Computed values

Within r²SCAN, Cu migration by the vacancy mechanism in Ru2Al3 (I4/mmm) (on Ru's site, paired with a vacancy of Ru, rich limits set by the pure elements or spontaneous vacancies, ignoring other compounds) (remark: this method missed its lab check; an upper bound; diffusion in real samples may be far faster) is found to have a Q with thermal equilibrium vacancies (Ru-rich limit) of 5.65 eV and a Q with thermal equilibrium vacancies (Al-rich limit) of 3.73 eV.